| crystal | system | method | remark | result |
|---|---|---|---|---|
| hydrogen-terminated germanium (111) with one Ge-H bond per top-layer atom | etch step (*Ge)SiH2(OH) + H2O(g) → *GeH + SiH2(OH)2(g) (H2O breaking the last Si-Ge back bond), 1.25 nm² cell | r2SCAN+rVV10 | its k-points omit Γ, so the gap may be too wide | highest occupied level of the slab (before the step, relative to vacuum) -4.84 eV; lowest unoccupied level of the slab (before the step, relative to vacuum) -3.36 eV; highest occupied level of the slab (after the step, with any gaseous product gone, relative to vacuum) -4.69 eV |
| hydroxylated α-cristobalite SiO2(101) (single silanols, 4.9 OH/nm²) | reaction O-Sn(NMe2)(OH)2* + H2O → O-Sn(OH)3* + HNMe2 (co-reactant's ligand exchange; following O-H* + Sn(NMe2)4 → O-Sn(NMe2)3* + HNMe2 and then O-Sn(NMe2)3* + H2O → O-Sn(NMe2)2(OH)* + HNMe2 and then O-Sn(NMe2)2(OH)* + H2O → O-Sn(NMe2)(OH)2* + HNMe2; the grafted Sn is bonded to one O of the surface), 1.63 nm² cell | r2SCAN+rVV10 | - | highest occupied level of the slab (before the step, relative to vacuum) -5.86 eV; lowest unoccupied level of the slab (before the step, relative to vacuum) -2.40 eV; change in the cell's outward dipole (at the transition state, from the surface before the step) 0.07 e Å |
| β-phase Si3N4 (0001) surface functionalized with NH2 at 6.0 groups/nm² and NH at 6.0 groups/nm² | etch step (*N)SiF3 + COF2(g) → *N(COF) + SiF4(g) (COF2 breaking the last Si-N back bond; once the site has reacted with 2 HF; the site also has a dative bond), 1.50 nm² cell | r2SCAN+rVV10 | the reference surface relaxed to a lower form | highest occupied level of the slab (before the step, relative to vacuum) -5.11 eV; lowest unoccupied level of the slab (before the step, relative to vacuum) -0.93 eV |